tetragonal NbSiAs (space group P4/nmm) by LDA => density of states within about 0.2 eV of the Fermi level 0.231 states/eV per atom
tetragonal TiSi3C4 (space group P-4m2), +1% (001) biaxial strain by r²SCAN => hole mass (harmonic mean over directions) 0.654 m_e, energy relative to the unstrained cell 2.365 meV/atom, mean in-plane stress, positive in tension 3.708 GPa
tetragonal BaMg4 (space group I4/mmm) by GGA-PBEsol => density 2.513 g/cm³, mean distance to the nearest neighbour 3.165 Å, lattice constant a 4.770 Å, lattice constant c 13.62 Å, mean distance from the Mg site to its first shell of neighbours 3.044 Å
rhombohedral carbon (space group R-3m), under 4 GPa pressure by rev-vdW-DF2 => change in volume -7.136 %